Formula & Space group & Case & Method & Remark & Calculated E$_{g}$ [eV] \\
\hline
Cd$_{3}$ZnSTe$_{3}$ & R3m & - & PBE0 & - & 2.1 \\
MnInScSe$_{3}$ & Cmcm & (110) surface, 7.4 Å film & HSE06 & not the ground state; doubtful & 1.0 \\